polar orthorhombic HfO2 (Pca21, orthorhombic), Hf-site La, spin-polarized, total moment 2 μB at charge state +1 and 1 μB at charge state 0, not the lowest-energy structure but a metastable one at charge state 0
functional: r²SCAN
remark: the same atoms are lower as another defect; from an extrapolated curve; such barriers missed their lab check, and real ones can be far lower
classical capture barrier from the configuration-coordinate curves (hole capture at charge 0): 0.17 eV
Marcus capture barrier (hole capture at charge 0): 0.17 eV

AlN, O–H complex (O_N–H_i), μ_tot(q = +1) = 1 μB, μ_tot(q = 0) = 0 μB
functional: HSE
remark: one charge is never the lowest (negative U); such barriers missed their lab check, and real ones can be far lower
classical capture barrier from the configuration-coordinate curves (electron capture at charge +1): 1.00 eV
Marcus capture barrier (electron capture at charge +1): 1.32 eV
classical capture barrier from the configuration-coordinate curves (hole capture at charge 0): 0.02 eV
Marcus capture barrier (hole capture at charge 0): 0.00 eV

Si, In–Pt complex (In_Si–Pt_Si), μ_tot(q = +1) = 0 μB, μ_tot(q = 0) = 1 μB
functional: HISS
remark: from an extrapolated curve; such barriers missed their lab check, and real ones can be far lower
classical capture barrier from the configuration-coordinate curves (electron capture at charge +1): 0.98 eV

CdTe, Cd-site Ge, μ_tot(q = +1) = 1 μB, μ_tot(q = 0) = 0 μB
functional: HISS
remark: from an extrapolated curve; such barriers missed their lab check, and real ones can be far lower
classical capture barrier from the configuration-coordinate curves (electron capture at charge +1): 0.30 eV

MgO, Mg-site Hg, μ_tot(q = +2) = 2 μB, μ_tot(q = +1) = 1 μB
functional: HSE
remark: such barriers missed their lab check, and real ones can be far lower
classical capture barrier from the configuration-coordinate curves (hole capture at charge +1): 0.06 eV
Marcus capture barrier (hole capture at charge +1): 0.06 eV

4H-SiC, Mg–Mg complex (Mg_Si–Mg_Si), hk configuration on the Si sublattice, M = 2 μB (q = 0) and 3 μB (q = -1), metastable geometry in the 0 charge state
functional: HISS
remark: may be a broken-symmetry spin state; the spin is unsure; from an extrapolated curve; such barriers missed their lab check, and real ones can be far lower
classical capture barrier from the configuration-coordinate curves (hole capture at charge -1): 0.11 eV

ZrHfO4 (Pc, monoclinic), vacancy–vacancy complex (V_O–V_O), on the O site with 2 Hf + 2 Zr neighbours at a mean 2.19 Å and the O site with 2 Hf + 2 Zr neighbours at a mean 2.19 Å, net spin 1 μB at charge -1 and 0 μB at charge -2, metastable configuration at charge -2
functional: DD-r²SCAN
remark: one charge is never the lowest (negative U); from an extrapolated curve; such barriers missed their lab check, and real ones can be far lower
classical capture barrier from the configuration-coordinate curves (electron capture at charge -1): 0.01 eV

GaAs, interstitial Rh atom, μ_tot(q = +1) = 2 μB, μ_tot(q = 0) = 1 μB
functional: HISS
remark: from an extrapolated curve; such barriers missed their lab check, and real ones can be far lower
classical capture barrier from the configuration-coordinate curves (hole capture at charge 0): 0.62 eV

rutile TiO2 (P42/mnm, tetragonal), Ti-site Fe, μ_tot(q = +2) = 4 μB, μ_tot(q = +1) = 3 μB
functional: DD-r²SCAN
remark: one charge is never the lowest (negative U); the spin is unsure; depends on the cell's size; the host also self-traps holes; from an extrapolated curve; such barriers missed their lab check, and real ones can be far lower
classical capture barrier from the configuration-coordinate curves (hole capture at charge +1): 0.05 eV
Marcus capture barrier (hole capture at charge +1): 0.06 eV

alpha-Al2O3 (R-3c), N on O's site next to a vacancy of O, net spin 1 μB at charge 0 and 0 μB at charge -1
functional: HSE
remark: such barriers missed their lab check, and real ones can be far lower
classical capture barrier from the configuration-coordinate curves (electron capture at charge 0): 0.69 eV
Marcus capture barrier (electron capture at charge 0): 0.52 eV
Marcus capture barrier (hole capture at charge -1): 1.41 eV

wurtzite GaN (P63mc), Mn on Ga's site next to a vacancy of N, net spin 4 μB at charge +3 and 3 μB at charge +2
functional: r²SCAN
remark: the spin is unsure; one charge would lose its carrier to a band; such barriers missed their lab check, and real ones can be far lower
classical capture barrier from the configuration-coordinate curves (hole capture at charge +2): 0.32 eV

wurtzite ZnO (P63mc), As on O's site, net spin 0 μB at charge +5 and 1 μB at charge +4, in a metastable form at charge +5
functional: HISS
remark: it has rearranged away from the named sites; one charge is never the lowest (negative U); the same atoms are lower as another defect; an unsure charge correction; one vibration describes it poorly; such barriers missed their lab check, and real ones can be far lower
classical capture barrier from the configuration-coordinate curves (hole capture at charge +4): 0.45 eV

monoclinic ZrO2 (P21/c), Au on Zr's site, net spin 1 μB at charge -2 and 0 μB at charge -3, in a metastable form at charge -2
functional: DD-r²SCAN
remark: it has rearranged away from the named sites; one vibration describes it poorly; the host also self-traps holes; such barriers missed their lab check, and real ones can be far lower
classical capture barrier from the configuration-coordinate curves (hole capture at charge -3): 1.73 eV
Marcus capture barrier (hole capture at charge -3): 0.39 eV

bixbyite In2O3 (Ia-3), Te on O's site, net spin 1 μB at charge +1 and 0 μB at charge 0
functional: r²SCAN
remark: one charge is never the lowest (negative U); the host also self-traps holes; such barriers missed their lab check, and real ones can be far lower
classical capture barrier from the configuration-coordinate curves (hole capture at charge 0): 0.17 eV

sinoite (Si2N2O), Si-site Mn, μ_tot(q = -1) = 4 μB, μ_tot(q = -2) = 5 μB
functional: DD-r²SCAN
remark: such barriers missed their lab check, and real ones can be far lower
classical capture barrier from the configuration-coordinate curves (electron capture at charge -1): 1.67 eV
Marcus capture barrier (electron capture at charge -1): 1.46 eV
Marcus capture barrier (hole capture at charge -2): 2.36 eV

hexagonal GeO2, O monovacancy, spin-polarized, total moment 1 μB at charge state +1 and 0 μB at charge state 0, not the lowest-energy structure but a metastable one at charge state 0
functional: r²SCAN
remark: one charge is never the lowest (negative U); such barriers missed their lab check, and real ones can be far lower
classical capture barrier from the configuration-coordinate curves (electron capture at charge +1): 0.04 eV
Marcus capture barrier (electron capture at charge +1): 0.02 eV
classical capture barrier from the configuration-coordinate curves (hole capture at charge 0): 0.57 eV
Marcus capture barrier (hole capture at charge 0): 0.46 eV

beta-Ga2O3 (C2/m), Zn on Ga's site, on the Ga site with 4 O neighbours at a mean 1.84 Å, net spin 1 μB at charge 0 and 0 μB at charge -1, in a metastable form at charge -1
functional: HISS
remark: the host also self-traps holes; from an extrapolated curve; such barriers missed their lab check, and real ones can be far lower
classical capture barrier from the configuration-coordinate curves (hole capture at charge -1): 0.02 eV

zinc-blende ZnSe (F-43m), interstitial H, net spin 0 μB at charge +1 and 1 μB at charge 0
functional: HSE
remark: a lower electronic state was found; one charge is never the lowest (negative U); one vibration describes it poorly; from an extrapolated curve; such barriers missed their lab check, and real ones can be far lower
classical capture barrier from the configuration-coordinate curves (electron capture at charge +1): 0.40 eV

cubic BAs (F-43m, cubic), B-site Mn, μ_tot(q = +1) = 3 μB, μ_tot(q = 0) = 4 μB
functional: DD-r²SCAN
remark: may be a broken-symmetry spin state; from an extrapolated curve; such barriers missed their lab check, and real ones can be far lower
classical capture barrier from the configuration-coordinate curves (hole capture at charge 0): 0.00 eV

hexagonal La2O3 (P-3m1, trigonal), O self-interstitial, spin-polarized, total moment 0 μB at charge state +2 and 1 μB at charge state +1, not the lowest-energy structure but a metastable one at charge state +1
functional: HISS
remark: one charge is never the lowest (negative U); one vibration describes it poorly; from an extrapolated curve; such barriers missed their lab check, and real ones can be far lower
classical capture barrier from the configuration-coordinate curves (electron capture at charge +2): 0.02 eV
Marcus capture barrier (electron capture at charge +2): 0.00 eV

GaP, Ga-site Li, μ_tot(q = -1) = 1 μB, μ_tot(q = -2) = 0 μB
functional: r²SCAN
remark: depends on the cell's size; from an extrapolated curve; such barriers missed their lab check, and real ones can be far lower
classical capture barrier from the configuration-coordinate curves (hole capture at charge -2): 0.52 eV

antiferrodistortive TiSrO3, Ti-site Ag, μ_tot(q = -1) = 2 μB, μ_tot(q = -2) = 1 μB
functional: HSE
remark: the carrier changes its orbital on the way; depends on the cell's size; may include a distortion of the host itself; from an extrapolated curve; such barriers missed their lab check, and real ones can be far lower
classical capture barrier from the configuration-coordinate curves (electron capture at charge -1): 0.15 eV

CaF2 (Fm-3m), O on F's site, net spin 1 μB at charge 0 and 0 μB at charge -1
functional: HISS
remark: such barriers missed their lab check, and real ones can be far lower
classical capture barrier from the configuration-coordinate curves (electron capture at charge 0): 1.36 eV
Marcus capture barrier (electron capture at charge 0): 1.42 eV
Marcus capture barrier (hole capture at charge -1): 1.24 eV

cubic Y2O3 (Ia-3), Ti on Y's site, on the Y site with 6 O neighbours at a mean 2.28 Å, net spin 1 μB at charge +2 and 0 μB at charge +1, in a metastable form at charge +1
functional: r²SCAN
remark: one charge would lose its carrier to a band; the host also self-traps holes; from an extrapolated curve; such barriers missed their lab check, and real ones can be far lower
classical capture barrier from the configuration-coordinate curves (hole capture at charge +1): 0.40 eV
Marcus capture barrier (hole capture at charge +1): 0.41 eV